| Crystal | System | Functional | Remark | Transition level above valence band of Si0.75Ge0.25 (0/-1) [eV] |
|---|---|---|---|---|
| SiO2 on Si0.75Ge0.25(001) strained to Si | Si dangling bond (backed by two Si and one Ge, a centre of the Pb family) near the interface, 0.9 Å into the Si0.75Ge0.25 from interface 1 | HISS | one site in one model; the same calculation in HSE06 failed its lab check on Si and SiC | 0.89 |